When NpPS$_4$ (I4$_1$/acd, #142) is calculated with r2SCAN, the upper limit of the phonon spectrum is 591 cm⁻¹, the average phonon frequency ⟨ω⟩ is 243 cm⁻¹, the Debye temperature from the mean phonon frequency is 467 K, the largest phonon band gap is 126 cm⁻¹, the ZPE is 45.3 meV per atom and the c$_V$(298 K) is 0.326 J/(g K).
We ran r2SCAN on Sr$_3$Ga$_4$O$_9$ (P$\bar{1}$, #2) and found that its upper limit of the phonon spectrum is 768 cm⁻¹, its frequency of the uppermost LO branch as q → 0 is 768 cm⁻¹, its average phonon frequency ⟨ω⟩ is 332 cm⁻¹, its Debye temperature from the mean phonon frequency is 637 K, its largest phonon band gap is 25 cm⁻¹ and its ZPE is 61.7 meV per atom.
When KNaGdTaO$_5$ (P4/nmm, #129) is calculated with r2SCAN, the upper limit of the phonon spectrum is 843 cm⁻¹, the frequency of the uppermost LO branch as q → 0 is 842 cm⁻¹, the average phonon frequency ⟨ω⟩ is 307 cm⁻¹, the Debye temperature from the mean phonon frequency is 590 K, the largest phonon band gap is 44 cm⁻¹ and the ZPE is 57.2 meV per atom.
We ran r²SCAN+rVV10 on BaSr5S6 (C2/m) and found that its upper limit of the phonon spectrum is 289 cm⁻¹, its frequency of the uppermost LO branch as q → 0 is 289 cm⁻¹, its average phonon frequency ⟨ω⟩ is 157 cm⁻¹, its Debye temperature from the mean phonon frequency is 302 K, its largest phonon band gap is 0 cm⁻¹ and its ZPE is 29.3 meV per atom.
When Ba$_2$MnTe$_3$ (Pnma, #62) is calculated with r²SCAN+rVV10, the upper limit of the phonon spectrum is 200 cm⁻¹, the average phonon frequency ⟨ω⟩ is 97 cm⁻¹, the Debye temperature from the mean phonon frequency is 186 K, the largest phonon band gap is 35 cm⁻¹, the ZPE is 18.0 meV per atom and the c$_V$(298 K) is 0.206 J/(g K).
We ran r²SCAN+rVV10 on LiBaBi (P6$_3$/mmc, #194) and found that its upper limit of the phonon spectrum is 334 cm⁻¹, its frequency of the uppermost LO branch as q → 0 is 333 cm⁻¹, its average phonon frequency ⟨ω⟩ is 140 cm⁻¹, its Debye temperature from the mean phonon frequency is 268 K, its largest phonon band gap is 97 cm⁻¹ and its ZPE is 26.0 meV per atom.
We ran r²SCAN+U on NiScF$_6$ (R$\bar{3}$, #148) and found that its upper limit of the phonon spectrum is 657 cm⁻¹, its frequency of the uppermost LO branch as q → 0 is 657 cm⁻¹, its average phonon frequency ⟨ω⟩ is 291 cm⁻¹, its Debye temperature from the mean phonon frequency is 559 K, its largest phonon band gap is 54 cm⁻¹ and its ZPE is 54.2 meV per atom.
We ran r²SCAN+U on Ba$_2$Co(BO$_3$)$_2$ (C2/m, #12) and found that its upper limit of the phonon spectrum is 1325 cm⁻¹, its frequency of the uppermost LO branch as q → 0 is 1325 cm⁻¹, its average phonon frequency ⟨ω⟩ is 441 cm⁻¹, its Debye temperature from the mean phonon frequency is 846 K, its largest phonon band gap is 221 cm⁻¹ and its ZPE is 82.0 meV per atom.
We ran r2SCAN on CaTiTeO6 (P-31c) and found that its upper limit of the phonon spectrum is 747 cm⁻¹, its frequency of the uppermost LO branch as q → 0 is 747 cm⁻¹, its average phonon frequency ⟨ω⟩ is 391 cm⁻¹, its Debye temperature from the mean phonon frequency is 750 K, its largest phonon band gap is 36 cm⁻¹ and its ZPE is 72.8 meV per atom.
We ran r2SCAN on Ba3Si4P6 (P21/m) and found that its upper limit of the phonon spectrum is 502 cm⁻¹, its frequency of the uppermost LO branch as q → 0 is 502 cm⁻¹, its average phonon frequency ⟨ω⟩ is 240 cm⁻¹, its Debye temperature from the mean phonon frequency is 460 K, its largest phonon band gap is 23 cm⁻¹ and its ZPE is 44.6 meV per atom.
We ran r2SCAN on BYNO (Ba$_2$YNbO$_6$) (I4/m, #87) and found that its upper limit of the phonon spectrum is 795 cm⁻¹, its average phonon frequency ⟨ω⟩ is 279 cm⁻¹, its Debye temperature from the mean phonon frequency is 536 K, its largest phonon band gap is 147 cm⁻¹, its ZPE is 51.9 meV per atom and its c$_V$(298 K) is 0.377 J/(g K).
When AgCd$_2$GaSe$_4$ (I$\bar{4}$2m, #121) is calculated with r²SCAN+rVV10, the upper limit of the phonon spectrum is 258 cm⁻¹, the frequency of the uppermost LO branch as q → 0 is 258 cm⁻¹, the average phonon frequency ⟨ω⟩ is 132 cm⁻¹, the Debye temperature from the mean phonon frequency is 253 K, the largest phonon band gap is 24 cm⁻¹ and the ZPE is 24.6 meV per atom.
When K$_2$PtSe$_2$ (Immm, #71) is calculated with r²SCAN+rVV10, the upper limit of the phonon spectrum is 233 cm⁻¹, the frequency of the uppermost LO branch as q → 0 is 233 cm⁻¹, the average phonon frequency ⟨ω⟩ is 130 cm⁻¹, the Debye temperature from the mean phonon frequency is 249 K, the largest phonon band gap is 0 cm⁻¹ and the ZPE is 24.1 meV per atom.
We ran r2SCAN on Hf$_6$Al$_6$N (Fd$\bar{3}$m, #227) and found that its upper limit of the phonon spectrum is 447 cm⁻¹, its average phonon frequency ⟨ω⟩ is 224 cm⁻¹, its Debye temperature from the mean phonon frequency is 430 K, its largest phonon band gap is 51 cm⁻¹, its ZPE is 41.7 meV per atom and its c$_V$(298 K) is 0.232 J/(g K).
We ran r2SCAN on Nb$_{10}$Si$_6$C (P$\bar{3}$1m, #162) and found that its upper limit of the phonon spectrum is 569 cm⁻¹, its average phonon frequency ⟨ω⟩ is 262 cm⁻¹, its Debye temperature from the mean phonon frequency is 503 K, its largest phonon band gap is 122 cm⁻¹, its ZPE is 48.8 meV per atom and its c$_V$(298 K) is 0.329 J/(g K).
When SrNi$_2$P$_4$ (Fddd, #70) is calculated with r2SCAN, the upper limit of the phonon spectrum is 447 cm⁻¹, the average phonon frequency ⟨ω⟩ is 243 cm⁻¹, the Debye temperature from the mean phonon frequency is 466 K, the largest phonon band gap is 14 cm⁻¹, the ZPE is 45.2 meV per atom and the c$_V$(298 K) is 0.466 J/(g K).
When verneite (Na$_2$Ca$_3$Al$_2$F$_{14}$) is calculated with r2SCAN, the upper limit of the phonon spectrum is 685 cm⁻¹, the frequency of the uppermost LO branch as q → 0 is 685 cm⁻¹, the average phonon frequency ⟨ω⟩ is 299 cm⁻¹, the Debye temperature from the mean phonon frequency is 573 K, the largest phonon band gap is 72 cm⁻¹ and the ZPE is 55.5 meV per atom.
When IrSiS (P2$_1$/c, #14) is calculated with r2SCAN, the upper limit of the phonon spectrum is 527 cm⁻¹, the average phonon frequency ⟨ω⟩ is 284 cm⁻¹, the Debye temperature from the mean phonon frequency is 544 K, the largest phonon band gap is 46 cm⁻¹, the ZPE is 52.7 meV per atom and the c$_V$(298 K) is 0.250 J/(g K).
We ran r²SCAN+U on Zn2FeCr3O8 (R-3m) and found that its upper limit of the phonon spectrum is 698 cm⁻¹, its average phonon frequency ⟨ω⟩ is 389 cm⁻¹, its Debye temperature from the mean phonon frequency is 747 K, its largest phonon band gap is 0 cm⁻¹, its ZPE is 72.4 meV per atom and its c$_V$(298 K) is 0.546 J/(g K).
We ran r2SCAN on K2Pd(SO4)2 (P-1) and found that its upper limit of the phonon spectrum is 1275 cm⁻¹, its frequency of the uppermost LO branch as q → 0 is 1273 cm⁻¹, its average phonon frequency ⟨ω⟩ is 448 cm⁻¹, its Debye temperature from the mean phonon frequency is 860 K, its largest phonon band gap is 231 cm⁻¹ and its ZPE is 83.3 meV per atom.
When V2B3 (Cmcm) is calculated with r2SCAN, the upper limit of the phonon spectrum is 941 cm⁻¹, the average phonon frequency ⟨ω⟩ is 518 cm⁻¹, the Debye temperature from the mean phonon frequency is 993 K, the largest phonon band gap is 98 cm⁻¹, the ZPE is 96.3 meV per atom and the c$_V$(298 K) is 0.571 J/(g K).
We ran r2SCAN on BiSc$_6$O$_{12}$ (R$\bar{3}$, #148) (remark: may be too low, without LO-TO splitting) and found that its upper limit of the phonon spectrum is 661 cm⁻¹.
We ran r²SCAN+rVV10 on MgZnSe$_2$ (R3m, #160) and found that its upper limit of the phonon spectrum is 340 cm⁻¹, its frequency of the uppermost LO branch as q → 0 is 340 cm⁻¹, its average phonon frequency ⟨ω⟩ is 175 cm⁻¹, its Debye temperature from the mean phonon frequency is 335 K, its largest phonon band gap is 54 cm⁻¹ and its ZPE is 32.5 meV per atom.
When CaCoP$_4$O$_{12}$ (C2/c, #15) is calculated with r²SCAN+U, the upper limit of the phonon spectrum is 1358 cm⁻¹, the frequency of the uppermost LO branch as q → 0 is 1344 cm⁻¹, the average phonon frequency ⟨ω⟩ is 518 cm⁻¹, the Debye temperature from the mean phonon frequency is 993 K, the largest phonon band gap is 102 cm⁻¹ and the ZPE is 96.3 meV per atom.